Simulation summary

We ran r2SCAN-D4 on the Hofmann-type MOF Ni(tetrazine)[Pt(CN)4] (ε = +0.4%) and found that its magnitude of the SO2 adsorption energy is 67.4 kJ/mol, its magnitude of the CO2 adsorption energy is 37.8 kJ/mol, its largest free sphere diameter is 3.8 angstrom and its void fraction is 52.4 %.